DFT results

Crystal & Symmetry & System & Theory & Total magnetic moment per atom [μB/atom] \\
\hline
tetragonal Ca1 Gd4 Pd2 Zn1 & No. 140 & - & PBE+U & 3.9 \\
tetragonal Ni2 Pd1 & No. 139 & magnetic moments reversed on every other (100) plane & WC & 0.0 \\
orthorhombic Ba1 F4 Ni1 & No. 36 & - & RPBE & 0.3 \\
Li6CuVF12 & R-3 & - & r²SCAN & 0.1 \\